DFT results

crystal  space group  case  functional  remark  result
β-silicon nitride  -  substitutional Pt impurity at the Si site  r2SCAN with HSE06 band edges  spin-orbit coupling matters here, and is left out; less sure for a partly filled d or f shell; a charge may not be stable; the host's gap may be too narrow  (−2/−1) charge transition level above the VBM 3.40 eV; (−2/−1) charge transition level below the CBM 2.37 eV
zinc-blende GeSi  F-43m  Ni on Si's site  HSE06 hybrid DFT  less sure for a partly filled d or f shell; this method missed its lab check  acceptor ionization energy (−1/0) 0.39 eV; (−1/0) charge transition level below the CBM 0.70 eV